Calculated properties

gaseous MgH(NEtMe), name: (ethylmethylamido)hydridomagnesium; binary-encounter-Bethe (BEB) theory on G0W0 levels//ωB97X-D3(BJ) (remark: not checked against measurements); electron ionization (EI) cross-section peak energy 67 eV
gaseous BCl3(py), name: trichloro(pyridine)boron; binary-encounter-Bethe (BEB) theory on G0W0 levels//ωB97X-D3(BJ) (remark: not checked against measurements); electron ionization (EI) cross-section peak energy 71 eV
gaseous AlO2, name: aluminium dioxide; binary-encounter-Bethe (BEB) theory on G0W0 levels//ωB97X-D3(BJ) (remark: not checked against measurements); electron ionization (EI) cross-section peak energy 80 eV
gaseous In(OiPr)3, name: triisopropoxoindium; binary-encounter-Bethe (BEB) theory on G0W0 levels//ωB97X-D3(BJ) (remark: not checked against measurements); electron ionization (EI) cross-section peak energy 78 eV
gaseous GaH2(NEtMe), name: (ethylmethylamido)dihydridogallium; binary-encounter-Bethe (BEB) theory on G0W0 levels//ωB97X-D3(BJ) (remark: not checked against measurements); electron ionization (EI) cross-section peak energy 74 eV
gaseous P(NHMe)3, name: tris(methylamino)phosphine; binary-encounter-Bethe (BEB) theory on Hartree-Fock orbitals with an ωB97M-V threshold (remark: not checked against measurements); electron ionization (EI) cross-section peak energy 75 eV
gaseous AlFCl, name: chlorofluoroaluminium; binary-encounter-Bethe (BEB) theory on G0W0 levels//ωB97X-D3(BJ) (remark: not checked against measurements); electron ionization (EI) cross-section peak energy 73 eV
gaseous Si(OEt), name: ethoxosilicon; binary-encounter-Bethe (BEB) theory on G0W0 levels//ωB97X-D3(BJ) (remark: not checked against measurements); electron ionization (EI) cross-section peak energy 69 eV
gaseous SeCl(OiPr), name: chloro(isopropoxo)selenium; binary-encounter-Bethe (BEB) theory on G0W0 levels//ωB97X-D3(BJ) (remark: not checked against measurements); electron ionization (EI) cross-section peak energy 72 eV